Simulation summary

According to RPBE at r2SCAN's lattice, interstitial O (O_i) in HfZrO4 [Pc, monoclinic] (C1-symmetric defect in the -2 charge state, polar orthorhombic host with alternating hafnium and zirconium (001) planes) has an average distance between the defect O atom and 2 neighboring Zr atoms of 2.092 angstrom.